DFT results

Calculations on the dissociation of CrOCl4 into CrCl4 and O in the gas phase with B2GP-PLYP-D3(BJ)//ωB97X-D3(BJ) (remark: not checked against measurements) yield a bond dissociation energy at 0 K of 2.31 eV.

Calculations on the aqueous reaction SiF(OSiH3)3 + NH3 → SiF(NH2)(OSiH3)2 + SiH3(OH) (undissociated molecules at 1 mol/L in pure water, no explicit solvent) with r²SCAN-D4/SMD//B3LYP-D4 (remark: checked against only a few measurements) yield a change in Gibbs energy on reaction at 25 °C of 45.3 kJ/mol.

Calculations on RP-phase Sr4Ti3O10 (stress-free, space group Cmce, the ideal Ruddlesden-Popper cell's axes a ≤ b) with r²SCAN+rVV10 (remark: this method missed its lab check; the soft mode is very sensitive to the pseudopotentials; its symmetry isn't settled) yield a frequency of the soft mode polarized along a of 72 cm⁻¹, a soft-mode frequency along the b axis of 72 cm⁻¹, a c-axis soft-mode frequency of 181 cm⁻¹, a relative contribution of the soft mode to the lattice dielectric constant along a of 0.25, a soft-mode share of the b-axis lattice permittivity of 0.25 and a soft-mode fraction of the ionic dielectric tensor component ε_ion,cc of 0.30.

Calculations on a near-interface Si dangling bond with three O back-bonds at SiO2/Si-strained Si0.75Ge0.25(001) (3.6 Å into the amorphous SiO2 from interface 2, total charge 0, reaction: Si• + H2 → Si-H + H) with LC-ωPBE (remark: one path at one site in one model; the products have a lower arrangement; the same calculation in HSE06 missed its lab check) yield a back-reaction barrier, Eb,rev of 0.27 eV and a reaction energy of 0.27 eV.